First-principles data

DFT-HSE06 run on Nb2CuSb3 (space group No. 115), ε = +1.5% along [001], all other strain components zero finished: lowest optical phonon at the zone centre (negative if imaginary) = 91.81 cm⁻¹
WC run on LiCaSb (space group No. 139) finished: lowest optical phonon at the zone centre (negative if imaginary) = 66.40 cm⁻¹
DFT-PBEsol run on BaVN2 (space group P4/nmm) finished: lowest optical phonon at the zone centre (negative if imaginary) = -107.0 cm⁻¹
SevenNet-0 (machine-learned potential) run on Ca4As2BrI (space group No. 166) finished: lowest optical phonon at the zone centre (negative if imaginary) = 30.88 cm⁻¹
MACE-MPA-0+D3(BJ) (machine-learned potential) run on PSe2 (space group No. 5) (remark: doubtful) finished: lowest optical phonon at the zone centre (negative if imaginary) = 25.50 cm⁻¹
DFT-PBEsol run on Zn2NiCo (space group No. 123) finished: lowest optical phonon at the zone centre (negative if imaginary) = 83.14 cm⁻¹, resistivity from phonons at 300 K (in the basal plane) = 4.994 μΩ cm, resistivity from phonons at 300 K (along c) = 7.230 μΩ cm, electron-phonon coupling constant λ = 0.077, electrons' mean free path at 300 K = 24.11 nm
rev-vdW-DF2 run on 4H-SnS2 (space group P63mc) finished: lowest optical phonon at the zone centre (negative if imaginary) = 31.67 cm⁻¹
PET-MAD-S 1.6 (machine-learned potential) run on KSrHgBi (space group F-43m) finished: lowest optical phonon at the zone centre (negative if imaginary) = 35.51 cm⁻¹
PBEsol+D3(BJ) run on YTeF (space group No. 186), lattice fixed to that of YSeF finished: lowest optical phonon at the zone centre (negative if imaginary) = -32.53 cm⁻¹, mean electronic relative permittivity = 7.437, long-wavelength refractive index (mean over directions) = 2.727, birefringence (extraordinary less ordinary index) = 0.065
rVV10 run on Si2Te (space group Cmcm), at 8 GPa finished: lowest optical phonon at the zone centre (negative if imaginary) = 15.15 cm⁻¹
DFT-PBEsol run on Ga2ZnSTe2Se (space group No. 1) finished: lowest optical phonon at the zone centre (negative if imaginary) = 63.59 cm⁻¹
DFT-PBEsol run on ZnCoZrSc (space group No. 99), [001]–[100] shear strain: +1.5% finished: lowest optical phonon at the zone centre (negative if imaginary) = 124.4 cm⁻¹
DFT-r2SCAN run on coesite (silicon(IV) oxide), ε_biax = +0.5% in the (010) plane finished: lowest optical phonon at the zone centre (negative if imaginary) = 76.90 cm⁻¹, mean electronic relative permittivity = 2.533, long-wavelength refractive index (mean over directions) = 1.591; vs experiment: unstrained SiO2 (amorphous): electronic permittivity 2.25; unstrained SiO2 (moganite, C2/c): refractive index 1.52 (at 589 nm, mean index)
DFT-PBEsol run on Cu4PdSr (space group No. 187) finished: lowest optical phonon at the zone centre (negative if imaginary) = 79.18 cm⁻¹
Stillinger-Weber (force field) run on ZnCdSeTe (space group No. 9) finished: lowest optical phonon at the zone centre (negative if imaginary) = 86.35 cm⁻¹
r²SCAN+D3(BJ) run on Al2Mg2S2Se3 (space group No. 164), -3% [1-100] uniaxial strain finished: lowest optical phonon at the zone centre (negative if imaginary) = 38.20 cm⁻¹
DFT-PBEsol run on Y4SbS3 (space group No. 65) finished: lowest optical phonon at the zone centre (negative if imaginary) = 86.26 cm⁻¹, electron-phonon coupling constant λ = 0.420, electrons' mean free path at 300 K = 5.412 nm
DFT-r2SCAN run on SnHgAg2S4 (space group No. 121), ε = +1% along [001], all other strain components zero finished: lowest optical phonon at the zone centre (negative if imaginary) = 25.17 cm⁻¹
PET-OMat-S (machine-learned potential) run on FeSr2O3 (space group No. 71) finished: lowest optical phonon at the zone centre (negative if imaginary) = 110.4 cm⁻¹
DFT-PBEsol run on Rh2Y2Sb (space group No. 71) finished: lowest optical phonon at the zone centre (negative if imaginary) = 85.25 cm⁻¹, electron-phonon coupling constant λ = 0.379, electrons' mean free path at 300 K = 5.700 nm
PET-OMat-S (machine-learned potential) run on Rb2NaLiS2 (space group P-4m2) finished: lowest optical phonon at the zone centre (negative if imaginary) = 61.22 cm⁻¹
rVV10 run on SbNS (space group No. 14) (remark: doubtful: the result may have an error that comes from the set-up or the analysis) finished: lowest optical phonon at the zone centre (negative if imaginary) = -55.63 cm⁻¹
PET-MAD-S 1.6 (machine-learned potential) run on SnCd4Se5 (space group No. 139) finished: lowest optical phonon at the zone centre (negative if imaginary) = 32.56 cm⁻¹
PBEsol+D3(BJ) run on α-nitrogen (N) (remark: doubtful: the result may have an error that comes from the set-up or the analysis) finished: lowest optical phonon at the zone centre (negative if imaginary) = -42.23 cm⁻¹